cubic MgO (No. 225), Ge_Mg center, sublattice concentration 1/27 by HSE06 (remark: doubtful: it includes the strain energy of another functional's geometry) → substitutional energy 5.9 eV
TiTaSi (P31m), Sb substituting for Si (6-fold site), 1 in 9 by PBEsol → substitutional energy 2.1 eV
orthorhombic V2TiMoS8 (No. 25), Pb_V center (site 2 of 2), sublattice concentration 1/4 by r2SCAN+D3(BJ) → substitutional energy 5.6 eV
Zr4GaC2P (P-6m2), Sn substituting for Ga, 1 in 4 by PBEsol → substitutional energy -0.7 eV
MoPt2-type WPt2, Si_W center, sublattice concentration 1/9 by PBEsol → substitutional energy 0.5 eV
SrIrZn2 (P63/mmc), Al substituting for Zn, 1 in 16 by r2SCAN+SOC (remark: doubtful: it includes the strain energy of another functional's geometry) → substitutional energy -0.8 eV
rhombohedral Ba4HfO6 (No. 167), Sr_Ba center (6-fold site), sublattice concentration 1/16 by HSE06 (remark: doubtful: it includes the strain energy of another functional's geometry) → substitutional energy -0.6 eV
rhombohedral CaIn2As2O7 (No. 155), Ir_As center, sublattice concentration 1/6 by MS1 (remark: doubtful: it includes the strain energy of another functional's geometry) → substitutional energy 4.9 eV
A15 Nb3Pt (No. 223), Ca_Pt center, sublattice concentration 1/8 by PBEsol → substitutional energy 4.8 eV
cubic La2Hf3O9 (No. 197), In_Hf center, sublattice concentration 1/6 by vdW-DF-cx (remark: doubtful: it includes the strain energy of another functional's geometry) → substitutional energy 8.2 eV
ilmenite-type CdSnO3, Si_O center, sublattice concentration 1/24 by SevenNet-l3i5 (machine-learned potential) → substitutional energy 4.6 eV
chalcopyrite CdGeAs2, Bi_Ge center, sublattice concentration 1/10 by r2SCAN+SOC (remark: doubtful: it includes the strain energy of another functional's geometry) → substitutional energy 1.4 eV
RuB2 (Pmmn), Be substituting for Ru, 1 in 8 by r2SCAN → substitutional energy 2.4 eV
rock-salt CdS (Fm-3m), Ru substituting for Cd, 1 in 27 by MACE-MPA-0 (machine-learned potential) → substitutional energy 1.5 eV
hexagonal Co2Al5 (No. 194), Ti_Al center (next to 6 Al and 6 Co), sublattice concentration 1/20 by LDA (remark: doubtful: it includes the strain energy of another functional's geometry) → substitutional energy 0.3 eV
AlB2-type ScB2 (No. 191), Sn_Sc center, sublattice concentration 1/8 by r2SCAN → substitutional energy 4.9 eV
delta-Pd2Al3, Rh_Al center (6-fold site), sublattice concentration 1/27 by r2SCAN+SOC (remark: doubtful: it includes the strain energy of another functional's geometry) → substitutional energy 2.4 eV
triclinic Ti5Hf2C2N5 (No. 2), S_N center (next to 6 Ti), sublattice concentration 1/10 by MACE-MPA-0 (machine-learned potential) → substitutional energy 1.9 eV
monoclinic ordered Hg0.25Zn0.75S (No. 6), Se_S center (site 3 of 4), sublattice concentration 1/16 by mBEEF (remark: doubtful: it includes the strain energy of another functional's geometry) → substitutional energy 0.2 eV
cubic RuPdP (No. 216), Co_Pd center, sublattice concentration 1/8 by r2SCAN → substitutional energy 0.2 eV
orthorhombic Sr2Au3AgAl4 (No. 21), Zn_Al center (site 3 of 3), sublattice concentration 1/12 by HSE06 → substitutional energy 0.3 eV
Pd7In (Fm-3m), Ag substituting for In, 1 in 4 by SevenNet-0 (machine-learned potential) → substitutional energy 1.9 eV
Cu3AsS4 (I-42m), Cd substituting for As, 1 in 4 by PBEsol → substitutional energy -0.2 eV
chalcopyrite CuBSe2, Pt_Cu center, sublattice concentration 1/10 by PBEsol (remark: doubtful: it includes the strain energy of another functional's geometry) → substitutional energy 1.5 eV
hexagonal YAlCO (No. 186), N_C center, sublattice concentration 1/8 by PET-OMat-S+D3(BJ) (machine-learned potential) → substitutional energy -1.7 eV
monoclinic SrSn4 (No. 15), Pb_Sn center (11-fold site), sublattice concentration 1/24 by PBEsol → substitutional energy 0.1 eV
Ru2Ge3 (P-4c2), Ti substituting for Ru (site 1 of 3), 1 in 16 by HSE06 (remark: doubtful: it includes the strain energy of another functional's geometry) → substitutional energy 2.0 eV
Ag2ZnSiO4 (Pc), Hg substituting for Zn, 1 in 4 by r2SCAN → substitutional energy 3.1 eV
V5S4 (I4/m), Sn substituting for V (7-fold site), 1 in 15 by SOGGA → substitutional energy 4.9 eV
orthorhombic MoPtNi2 (No. 62), Au_Pt center, sublattice concentration 1/8 by AM05 (remark: doubtful: it includes the strain energy of another functional's geometry) → substitutional energy 1.1 eV
monoclinic Ca4SmB3O10 (No. 8), Sr_Ca center (site 1 of 2), sublattice concentration 1/8 by PBEsol → substitutional energy 0.4 eV
monoclinic HgZn2SSe2 (No. 6), Ga_Zn center (site 2 of 4), sublattice concentration 1/8 by HSE06 (remark: doubtful: it includes the strain energy of another functional's geometry) → substitutional energy 1.4 eV